Computed values

| Compound | Space group | Theory | Result |
|---|---|---|---|
| PbCsBr2Cl | No. 63 | r2SCAN+rVV10 shifted to the HSE06 gap | index of refraction for a-polarized light (589 nm) 2.07; index of refraction for b-polarized light (589 nm) 2.01; index of refraction along c at a wavelength of 589 nm 2.00 |
| FeRb2F5 | No. 123 | r2SCAN+U shifted to the HSE06 gap | no(589 nm) 1.45; index of refraction along c at a wavelength of 589 nm 1.44 |
| Fr3(B12H12)Cl | R-3m | r2SCAN shifted to the HSE06 gap | no(589 nm) 1.79; index of refraction along c at a wavelength of 589 nm 1.78 |
| USc2K2Se6 | No. 12 | r2SCAN+rVV10 shifted to the HSE06 gap | index of refraction at 589 nm for light polarized perpendicular to the ab-plane 2.21; RI at 589 nm (vibration direction 16° from b) 2.51; real part of the refractive index at 589 nm with the electric field 16° off the a axis 2.53 |
| Zr2Ir2BiAs | Pm | r2SCAN shifted to the HSE06 gap | real part of the refractive index at 589 nm with the electric field 32° off the a axis 4.65; n at 589 nm along the indicatrix axis 12° from the crystallographic c axis 4.68; index of refraction for b-polarized light (589 nm) 4.69 |
| AgRb5PoO2 | No. 123 | r2SCAN shifted to the HSE06 gap + spin-orbit coupling | no(589 nm) 2.00; index of refraction along c at a wavelength of 589 nm 2.15 |
| Cs2PbBr3Cl | Immm | r2SCAN shifted to the HSE06 gap + spin-orbit coupling | index of refraction for a-polarized light (589 nm) 2.11; index of refraction for b-polarized light (589 nm) 2.43; index of refraction along c at a wavelength of 589 nm 1.97 |
| Pb2TeO6 | P-31c | r2SCAN shifted to the HSE06 gap | no(589 nm) 2.25; index of refraction along c at a wavelength of 589 nm 2.24 |